{"compound": "ordered Mg₀.₅Cd₀.₅Se₀.₅S₀.₅", "space_group": "I4₁md, no. 109", "method": "DFT-r2SCAN", "remark": "doubtful", "mean electron effective mass [m_e]": 0.28}
{"compound": "KSmSe₂", "space_group": "R3̄m, no. 166", "system": "at 0.5 GPa", "method": "DFT-HSE06", "net magnetic moment [μB/atom]": 1.25}
{"compound": "La₂ZnAl₃", "space_group": "R3̄m, no. 166", "system": "same cell size and shape as Sc₂ZnAl₃", "method": "HISS", "remark": "without LO-TO splitting", "highest zone-center phonon frequency [cm-1]": 451}
{"compound": "YOsGe₃", "space_group": "I4mm, no. 107", "method": "DFT-HSE06", "density of states within about 0.2 eV of the Fermi level [states/eV per atom]": 0.291}
{"compound": "K₃F₂Cl", "space_group": "Immm, no. 71", "method": "DFT-PBEsol", "computed band gap [eV]": 5.14}
{"compound": "Na₅LiTePo₂", "space_group": "Imm2, no. 44", "method": "PET-MAD-S 1.6 (machine-learned potential)", "bulk modulus [GPa]": 18}
{"compound": "ordered BaS₀.₅Se₀.₅", "space_group": "R3̄m, no. 166", "method": "HISS+SOC", "computed smallest direct gap [eV]": 3.223}
{"compound": "Zn₂CdSe₂Te", "space_group": "Cmc2₁, no. 36", "method": "r2SCAN+D4", "formation energy [eV/atom]": -0.71}